Simulation summary

* Au3Cu in Pm-3m, (311) surface, 4.8 Å film: HSE density of states within about 0.2 eV of the Fermi level 0.220 states/eV per atom
* monoclinic AuNb<sub>4</sub> in No. 12, (100) surface plane, 13.4 Å film: r²SCAN density of states within about 0.2 eV of the Fermi level 1.107 states/eV per atom
* monoclinic Co<sub>2</sub>Cu<sub>5</sub> in No. 12, (100) surface plane, 8.2 Å film: r²SCAN density of states within about 0.2 eV of the Fermi level 0.539 states/eV per atom, spin polarisation near the Fermi level -45.81 %, largest spin moment on one atom 2.003 μB
* tetragonal Ca<sub>4</sub>InSb in No. 123, (101) surface plane, 17.2 Å film: GGA-PBEsol density of states within about 0.2 eV of the Fermi level 0.338 states/eV per atom